Simulation summary

Within DFT (r2SCAN), CuAgZr4 (space group C2/m, #12) (+0.75% uniaxial strain parallel to [010]) is found to have a distance from zirconium to the furthest atom in its first coordination sphere of 3.620 Å and a mean transverse normal strain of -0.253 %.
Within rev-vdW-DF2, Ge2Ga2O5 (space group P-3m1, #164) is found to have an effective mass of electrons of 0.98 m0.
Within DFT-PBE, Ti2ZrHfSi8 (space group Cm, #8) ((001) in-plane biaxial strain of +0.5%) is found to have a distance from silicon to the furthest atom in its first coordination sphere of 2.808 Å and a strain component in the direction normal to (001) of -0.352 %.
Within MACE-MPA-0+D3(BJ) (machine-learned potential), ordered CuCl0.5I0.5 (space group P4mm, #99) is found to have a Voigt–Reuss–Hill shear modulus of 11.37 GPa, an E_VRH of 30.25 GPa, a second-order elastic constant C11 of 65.73 GPa, a second-order elastic constant C12 of 16.90 GPa, a second-order elastic constant C13 of 20.65 GPa and a second-order elastic constant C33 of 32.88 GPa.
Within DFT-PBEsol, ordered Mg0.5Cd0.5S (space group R3m, #160) ((0001) in-plane biaxial strain of +1%) is found to have a lowest zone-centre optic mode frequency (negative when imaginary) of 60.15 cm⁻¹.
MoWS2Se2 (space group P3m1, #156) ((0001) plane strained biaxially by +2%, remaining dimensions unchanged) was studied in PBE+D3(BJ) (remark: without LO-TO splitting), where its top zone-centre optical mode equals 429 cm⁻¹.
NaK2Cl3 (space group I4/mmm, #139) ((001) plane strained biaxially by -3%, remaining dimensions unchanged) was studied in DFT (r2SCAN), where its directional harmonic mean hole mass ⟨1/mh*⟩⁻¹ equals 1.820 m0.
Within DFT (r2SCAN), ordered Zr0.5Ti0.5Si2 (space group F222, #22) (+1% uniaxial strain parallel to [001]) is found to have a computed energy gap of 0.00 eV.